Computed values

Ti4AlN3 MAX phase, chromium-on-aluminum substitution (CrAl), x_Cr = 12.5%
functional: HSE
remark: doubtful
net spin magnetic moment per cell: 3 μ_B

Li4Sr3Ge2N6 (space group C2/m), neutral nitrogen monovacancy (VN) (4-fold site), 45-atom simulation cell
functional: r²SCAN
net spin magnetic moment per cell: 1 μ_B

Bi6TeO12 (space group R-3), germanium-on-bismuth substitution (GeBi), x_Ge = 8.33%
functional: r²SCAN+D3(BJ)-ATM
net spin magnetic moment per cell: 1 μ_B
highest spin magnetic moment among all atomic sites: 0.151 μ_B

KHgTlTe (space group F-43m), As substituting for Te, 1 in 8
functional: GGA-PBEsol
net spin magnetic moment per cell: 1 μ_B
highest spin magnetic moment among all atomic sites: 0.214 μ_B

Tl2ZrF6 (space group P-3m1), cadmium-on-thallium substitution (CdTl), 1/6 substitution
functional: LAK
net spin magnetic moment per cell: 1 μ_B
highest spin magnetic moment among all atomic sites: 0.378 μ_B

Sr3BSbO3 (space group P63/mmc), selenium-on-antimony substitution (SeSb), 1/6 substitution
functional: r²SCAN
net spin magnetic moment per cell: 0.909 μ_B
highest spin magnetic moment among all atomic sites: 0.020 μ_B

CaTiF5 (space group C2/c), O substituting for F (site 1 of 3), 1 in 20
functional: GGA-PBEsol
net spin magnetic moment per cell: 3 μ_B
highest spin magnetic moment among all atomic sites: 0.706 μ_B

Rh2O3(II)-type aluminum(III) oxide, cadmium-on-aluminum substitution (CdAl), 1/16 substitution
functional: PBEsol+D3(BJ)
net spin magnetic moment per cell: 1 μ_B
highest spin magnetic moment among all atomic sites: 0.178 μ_B

manganese gallium oxide (space group I-4), neutral manganese monovacancy (VMn), 35-atom simulation cell
functional: GGA-PBEsol
net spin magnetic moment per cell: 18 μ_B
highest spin magnetic moment among all atomic sites: 3.987 μ_B

Y6ScGaN8 (space group R-3m), neutral yttrium monovacancy (VY) (site 3 of 3), 48-atom simulation cell
functional: GGA-PBEsol
remark: doubtful: the moment doesn't fit the electron count, so bands are partly filled on this k-mesh
net spin magnetic moment per cell: 1.702 μ_B
highest spin magnetic moment among all atomic sites: 0.247 μ_B

2H-YCuO2, lead-on-yttrium substitution (PbY), 1/8 substitution
functional: TM
remark: doubtful
net spin magnetic moment per cell: 0.123 μ_B
highest spin magnetic moment among all atomic sites: 0.020 μ_B

SrHOI (space group C2/m), La substituting for Sr, 1 in 8
functional: TM
remark: doubtful: the moment doesn't fit the electron count, so bands are partly filled on this k-mesh
net spin magnetic moment per cell: 0.889 μ_B
highest spin magnetic moment among all atomic sites: 0.352 μ_B